{"compound": "antipolar orthorhombic (Pbca) Hf0.5Zr0.5O2 with Ba on 3.12% of the cation sites and compensating vacancies on 1.56% of the O sites", "system": "clamped to the polar phase's (111) plane at -3% biaxial strain, in its own lowest orientation, one quasi-random Zr16Hf15BaO63 cell", "method": "r2SCAN", "remark": "not checked against measurements", "total energy relative to the ferroelectric orthorhombic (Pca2_1) film [meV per formula unit]": -33.9}
{"compound": "Pca2₁ ZrO2 with 12.5% Ce on the cation sites", "system": "coherent with the (001) plane of the polar phase at -2% biaxial strain, in its own most stable orientation, one SQS supercell (Zr28Ce4O64)", "method": "r2SCAN+rVV10", "remark": "not checked against measurements", "total energy relative to the ferroelectric orthorhombic (Pca2_1) film [meV per formula unit]": -23.9}
{"compound": "polar orthorhombic (Pca21) ZrO2 with Ti on 12.5% of the cation sites", "system": "clamped to the polar phase's (001) plane at 0% biaxial strain, in its own lowest orientation, one quasi-random Zr28Ti4O64 cell", "method": "r2SCAN+rVV10", "remark": "not checked against measurements", "total energy relative to the ferroelectric orthorhombic (Pca2_1) film [meV per formula unit]": 0.0}
{"compound": "Pca2₁ HfO2 with 12.5% Ti on the cation sites", "system": "coherent with the (111) plane of the polar phase at 0% biaxial strain, in its own most stable orientation, one SQS supercell (Hf28Ti4O64)", "method": "r2SCAN", "remark": "not checked against measurements", "total energy relative to the ferroelectric orthorhombic (Pca2_1) film [meV per formula unit]": 0.0}